crystal	space group	theory	result	expt.
CsSr2LaNi8P8	P4/nmm	r2SCAN	ρ 5.50 g/cc; signed distance to the hull of all other phases (positive above) 37 meV/atom; cohesion energy 4.45 eV atom⁻¹; DOS at the Fermi level 0.58 per eV per atom	-
rock-salt aluminium nitride	-	r2SCAN	ρ 4.14 g/cc; signed distance to the hull of all other phases (positive above) 169 meV/atom; cohesion energy 5.65 eV atom⁻¹	AlN (P63mc): cohesive energy = 267.8 kcal/mol; AlN (wurtzite, P63mc): density = 3.3 g/cm³ (298 K)
Ba3Sr3Ag4Te14	No. 176	r²SCAN+rVV10	ρ 5.97 g/cc; signed distance to the hull of all other phases (positive above) 28 meV/atom; cohesion energy 3.56 eV atom⁻¹	-
ZnIn2GeN4	No. 121	r²SCAN+rVV10	ρ 6.62 g/cc; signed distance to the hull of all other phases (positive above) 45 meV/atom; cohesion energy 4.01 eV atom⁻¹	-
CaBeO2	P3121	r2SCAN	ρ 3.21 g/cc; signed distance to the hull of all other phases (positive above) 33 meV/atom; cohesion energy 5.96 eV atom⁻¹	-
Ag2ZnO2	P21/c	r2SCAN	ρ 6.97 g/cc; signed distance to the hull of all other phases (positive above) 64 meV/atom; cohesion energy 3.26 eV atom⁻¹	-
Y2ThRu6	No. 15	r2SCAN	ρ 10.43 g/cc; cohesion energy 6.08 eV atom⁻¹; DOS at the Fermi level 0.90 per eV per atom	-
CaSmFeO4	No. 39	r²SCAN+U	ρ 5.83 g/cc; signed distance to the hull of all other phases (positive above) 52 meV/atom	-
Ag3Mg2AuGe2Te8	No. 81	r²SCAN+rVV10	ρ 5.77 g/cc; signed distance to the hull of all other phases (positive above) 45 meV/atom; cohesion energy 3.09 eV atom⁻¹	-
Nb6PtAs	Pm-3	r²SCAN+rVV10	ρ 10.08 g/cc; signed distance to the hull of all other phases (positive above) 95 meV/atom; cohesion energy 6.58 eV atom⁻¹; DOS at the Fermi level 1.26 per eV per atom	-
MnPd8	No. 139	r2SCAN	ρ 11.20 g/cc; signed distance to the hull of all other phases (positive above) -8 meV/atom; cohesion energy 4.18 eV atom⁻¹; DOS at the Fermi level 0.87 per eV per atom	-
MgHgCd2S4	No. 121	r2SCAN	ρ 4.84 g/cc; signed distance to the hull of all other phases (positive above) 20 meV/atom; cohesion energy 2.88 eV atom⁻¹	-
MnV5Cl12	No. 12	r²SCAN+U+rVV10	ρ 3.11 g/cc; signed distance to the hull of all other phases (positive above) 1 meV/atom	-
FeAl3N4	No. 186	PBEsol	ρ 3.74 g/cc; signed distance to the hull of all other phases (positive above) 201 meV/atom	-
beryllium phosphorus nitride (BeP2N4)	No. 11	r2SCAN	ρ 3.21 g/cc; signed distance to the hull of all other phases (positive above) 158 meV/atom; cohesion energy 4.93 eV atom⁻¹	-
BiCuO2	C2/c	r²SCAN+U	ρ 7.37 g/cc; signed distance to the hull of all other phases (positive above) 73 meV/atom	-
CuSbTe3	No. 160	r²SCAN+D4	ρ 7.15 g/cc; DOS at the Fermi level 0.646 per eV per atom	-
HoIr3B2	No. 191	r2SCAN	ρ 15.91 g/cc; signed distance to the hull of all other phases (positive above) 3 meV/atom; DOS at the Fermi level 0.28 per eV per atom	-
Te2O5	C2/c	r²SCAN+rVV10	ρ 6.20 g/cc; signed distance to the hull of all other phases (positive above) 59 meV/atom; cohesion energy 3.76 eV atom⁻¹	Te2O5 (P21): density = 5.69 g/cm³
BiSe	C2/m	rev-vdW-DF2	ρ 7.66 g/cc; signed distance to the hull of all other phases (positive above) 254 meV/atom; DOS at the Fermi level 0.40 per eV per atom	BiSe (nevskite, P-3m1): density = 8.31 g/cm³ (from X-ray cell)
copper monoxide (CuO)	No. 127	r²SCAN+U	ρ 6.48 g/cc; signed distance to the hull of all other phases (positive above) 58 meV/atom	CuO (tenorite, C2/c): density = 6.4 g/cm³
AgCuSb2Se4	No. 2	r2SCAN	ρ 5.83 g/cc; signed distance to the hull of all other phases (positive above) 35 meV/atom; cohesion energy 2.96 eV atom⁻¹	-
Ca2FeTaO6	R3	r²SCAN+U+rVV10	ρ 5.83 g/cc; signed distance to the hull of all other phases (positive above) 22 meV/atom	-
ZrTiB4	No. 191	r2SCAN	ρ 5.37 g/cc; signed distance to the hull of all other phases (positive above) 19 meV/atom; cohesion energy 6.93 eV atom⁻¹; DOS at the Fermi level 0.11 per eV per atom	-